Q: What does SOGGA give for Zr2Ge in P-62m (remark: doubtful: it includes the strain energy of another functional's geometry)?
A: The heat of formation is -0.8 eV per atom.

Q: What does r2SCAN give for As1 Br1 Sr2 in I4₁/amd, #141?
A: The heat of formation is -1.9 eV per atom.

Task: estimate the PBEsol result for HoCu2In in Fm-3m.
Answer: heat of formation -0.3 eV per atom

Q: What does SOGGA11 give for Mg₃V₂O₈ (magnesium orthovanadate) in R-3m, #166?
A: The heat of formation is -2.2 eV per atom.

Task: estimate the HSE06 result for Al2 Co1 O8 Te1 in Cmmm, #65 (remark: doubtful: it includes the strain energy of another functional's geometry).
Answer: heat of formation -1.8 eV per atom

Q: What does r2SCAN give for Sc1 Ti3 in Pmmn, #59?
A: The heat of formation is 0.1 eV per atom.

Q: What does r2SCAN give for Rh2Al3 in P-3m1?
A: The heat of formation is -0.9 eV per atom.

Task: estimate the r2SCAN result for Co8 Cr3 Fe1 in Cm, #8 (remark: doubtful: a missing or small moment may come from starting with too little spin, or none).
Answer: heat of formation 0.3 eV per atom

Task: estimate the PET-MAD-S 1.6 (machine-learned potential) result for La3 Pt2 Rh1 Sn3 in P-62m, #189.
Answer: heat of formation -1.1 eV per atom

Task: estimate the r²SCAN+rVV10 result for B4 Co1 Fe2 La2 Pt1 in C222, #21.
Answer: heat of formation -0.4 eV per atom

Task: estimate the r2SCAN result for Hf2Zr3N4 in P-3m1.
Answer: heat of formation -1.7 eV per atom

Q: What does vdW-DF2 give for Ag1 C1 N1 O1 in Cmcm, #63?
A: The heat of formation is 0.2 eV per atom.

Q: What does PBEsol give for B1 In1 Zr3 in Pm-3m, #221?
A: The heat of formation is -0.4 eV per atom.

Q: What does r²SCAN+SOC give for In5 La4 Y1 in P4/mmm, #123 (remark: doubtful: it includes the strain energy of another functional's geometry)?
A: The heat of formation is -0.6 eV per atom.

Q: What does r2SCAN give for Au1 O2 Rb5 Te1 in P4/mmm, #123?
A: The heat of formation is -1.2 eV per atom.

Task: estimate the HSE06 result for La2RhSe in R-3m (remark: doubtful: it includes the strain energy of another functional's geometry).
Answer: heat of formation -1.5 eV per atom